Computed values

We ran LAK on r2SCAN geometries on the F-43m phase of AlAs with S-for-As substitution at 6.25% of the As positions (doping level 1.4×10²¹ cm⁻³) (periodic dopants in the neutral charge state, lattice vectors of the r2SCAN-relaxed undoped host, spin-orbit effects omitted) (remark: not checked against measurements) and found that its number of conduction electrons per impurity atom is 1. When InP (F-43m) with Ga on 6.25% of the In sites (1.2×10²¹ cm⁻³) (periodic array of neutral dopants, at the undoped r2SCAN+rVV10 lattice, no spin-orbit coupling) is calculated with LAK on r2SCAN geometries (remark: not checked against measurements), the doping-induced valence band edge shift (aligned at the host cores) is -0.013 eV, the fraction of spectral weight preserved at the valence band edge is 99 %, the VBM weight on Ga is 1.1 %, the change in CBM energy due to doping, with the host atom cores as reference is -0.061 eV, the spectral weight retained by the conduction band edge is 99 % and the CBM weight on Ga is 3.7 %. When an Y–La defect pair (YHf–LaHf) in ordered Hf$_{0.5}$Zr$_{0.5}$O$_{2}$ (Pc) (polar orthorhombic phase, Hf and Zr in alternate (001) planes, charge 0, atom: O with 1 O at 1.49 Å, 1 Zr at 2.15 Å, 1 Y at 2.25 Å and 1 La at 2.49 Å, 2.3 Å from the defect) is calculated with PBEsol ΔSCF on r2SCAN geometries (remark: such values missed their lab check; less sure, as charge may have moved towards the hole), the O 1s core-level shift relative to the same site in the perfect crystal is 2.74 eV and the O 1s XPS chemical shift vs. the mean of all oxygen sites in the defect-free crystal is 2.52 eV. When an O atom (bonded to 3 Ga; 2.70 Å from the defect) at interstitial H (charge -1; as a hydroxyl; nearest metals Ga at 2.5 Å, Zn at 2.5 Å, Ga at 2.5 Å, Ga at 2.5 Å and Ga at 2.7 Å) in amorphous In-Ga-Zn-O (In:Ga:Zn = 1:4:1) is calculated with LAK on r2SCAN geometries (remark: such values missed their lab check; a learned potential made the glass; metals trap two of the electrons, and in HSE06 such forms are almost never as stable as charge +1; includes a lasting rearrangement of the glass), the ¹⁷O C_Q is 5.10 MHz. We ran r2SCAN with half a core hole on an O atom (neighbours Ga at 1.85 Å (which has 5 O), Ga at 1.93 Å (5 O), In at 2.18 Å (5 O)) in amorphous In-Ga-O with In:Ga = 1:2 (defect-free, melt-quenched sample 1, broadened by 1 eV, energy scale aligned to the experimental peak of ZnO) (remark: not checked against measurements; a learned potential made the glass) and found that its cross section at the 1st of 3 maxima in the O K-edge NEXAFS spectrum is 1.54 Mb, its O K-edge XAS peak cross-section (peak 2 of 3) is 0.60 Mb and its O K-edge XANES peak cross-section (peak 3 of 3) is 0.55 Mb. When substitutional W on the Pb site (WPb) in rock-salt lead sulphide is calculated with DD-RSH-CAM (remark: a charge may not be stable; a further charge may be stable; this method missed its lab check), the most positive stable charge state is 4 e. When one impact of a neutral 25 eV Ar atom on β-Si$_{3}$N$_{4}$(0001) (6.0 NH$_{2}$/nm², 6.0 NH/nm²) after adding 5.3 HCl/nm² (incident along the normal, on a line that passes 1.56 Å from Cl 2.5 Å above the top and 0.60 Å from H 0.7 Å above the top, slab at 0 K) is calculated with r2SCAN molecular dynamics (remark: one trajectory, not a mean), the highest recoil energy among the slab's nitrogen atoms is 1.09 eV, the highest recoil energy among the slab's hydrogen atoms is 0.56 eV and the highest recoil energy among the slab's chlorine atoms is 7.19 eV. We ran transition-state theory on ωB97M-V//r2SCAN+rVV10 on the etch step (*O)2Si(OH)2 + HF(g) + HF(g) → (*O)2SiF(OH) + HF(g) + H2O(g) (HF replacing OH, with a second HF as the proton's relay) on α-quartz SiO2(0001) with 9.7 geminal silanols per nm² (1.44 nm² cell) (remark: r2SCAN+rVV10 missed its lab check on barriers; the products lie above the transition state) and found that its log10 of the first-order rate constant in s⁻¹ for reaction of the adsorbed reactant at 25 °C is -1.3, its log10 of the first-order rate constant in s⁻¹ for reaction of the adsorbed reactant at 250 °C is 4.3 and its log10 of the first-order rate constant in s⁻¹ for reaction of the adsorbed reactant at 600 °C is 7.2. When HfO$_{2}$ (polar orthorhombic, No. 29) doped with Sr and Nb on 6.25% and 12.5% of the cation sites respectively (no applied stress, one quasirandom Hf$_{26}$Nb$_{4}$Sr$_{2}$O$_{64}$ supercell, single-domain homogeneous reversal, Pbcm-mediated, O crossing from one side of the cation planes to the other) is calculated with DFT-r2SCAN (remark: not checked against measurements), the ferroelectric switching energy barrier is 159.8 meV per formula unit, the E$_{reversed}$ − E$_{initial}$ (dopants fixed in place) is 0.7 meV per formula unit and the P$_{sp}$ (half the switching charge along c) is 73.8 μC cm⁻². When the Si vacancy (V_Si) near the Al$_{2}$O$_{3}$/4H-SiC(0001) interface (Si-terminated (0001) 4H-SiC/Al$_{2}$O$_{3}$ interface 1, site 5.9 Å from it on the 4H-SiC side, bonded to 4 C) is calculated with DFT-HSE06 (remark: one site in one model; one charge is only metastable; this method missed its lab check), the optical charge-transition level from charge -3 to -4, relative to the 4H-SiC VBM is 3.56 eV, the Franck-Condon relaxation energy in charge state -4 after the vertical transition from -3 is 0.39 eV, the optical charge-transition level from charge -4 to -3, relative to the 4H-SiC VBM is 2.77 eV, the Franck-Condon relaxation energy in charge state -3 after the vertical transition from -4 is 0.39 eV and the offset ΔQ of the potential energy minima in the configuration coordinate diagram, -3/-4 is 0.9 amu^½ Å. We ran HSE06 on r2SCAN geometries on an O atom (bonded to 4 Zn; 3.17 Å from the defect) at an O vacancy (charge +2; the missing O was bonded to 1 Ga and 3 Zn; nearest metals Zn at 2.1 Å, Zn at 2.3 Å, Zn at 2.5 Å, Ga at 3.1 Å and Zn at 3.3 Å) in amorphous Ga-Zn-O with Ga:Zn = 1:2 (remark: such values missed their lab check; a learned potential made the glass; includes a lasting rearrangement of the glass) and found that its ¹⁷O C_Q is 1.27 MHz. We ran DFT-r2SCAN on Cu interstitial at the perfect screw dislocation in CdTe (cadmium(II) telluride) (F$\bar{4}$3m) (Burgers vector 1/2⟨110⟩, line along ⟨110⟩, core structure: shuffle set, in the middle of a six-membered ring, one defect per 18.5 Å of line) (remark: this method missed its lab check in Si; the core shifts or is rebuilt, so it depends on the defects' spacing) and found that its E$_{b}$ to the dislocation (E$_{b}$ > 0 attractive), E$_{F}$ − E$_{VBM}$ = 0.12 eV is 0.53 eV and its E$_{b}$ to the dislocation (E$_{b}$ > 0 attractive), E$_{F}$ − E$_{VBM}$ = 1.07 eV is 0.53 eV.